We ran r2SCAN+rVV10 on a surface Hf atom (bonded to 6 O; 1.7 Å below the adsorbate-free surface's top heavy atom) beside intact adsorbed O3 on aminated monoclinic HfO2(001), with 3.8 bridging NH2 and 3.8 bridging OH per nm² (coverage 0.95 per nm²) (remark: the surface is metastable, as it has a lower form; at best metastable, as a reacted form is lower; a bond of the surface opens) and found that its shortest Hf–O bond is 1.99 angstrom and its distance from Hf to its farthest bonded O neighbor is 2.21 angstrom.